Calculations on cubic SrClI in F-43m, no. 216 with PBEsol yield a softest optical mode frequency at q = 0 (negative if unstable) of 94.80 1/cm, a mean high-frequency relative permittivity of 3.493, a n_avg (long-wavelength limit, mean over directions) of 1.869 and a birefringence Δn (ne − no) of 0.000.
With MACE-MPA-0 (machine-learned potential), we obtain for rhombohedral Sn2PbAu2Zn in R3m, no. 160 a softest optical mode frequency at q = 0 (negative if unstable) of 21.77 1/cm.